With PBEsol, we obtain for Ge1 Si1 in Pmma, No. 51 (-2% biaxial strain in the (100) plane) a length of lattice vector a of 3.960 Å, a unit-cell edge length b of 3.845 Å, a unit cell dimension c of 5.420 Å, a volumetric mass density of 4.053 g/cm³, an average nearest-neighbor distance of 2.359 Å and a smallest first-neighbour distance of germanium of 2.364 Å.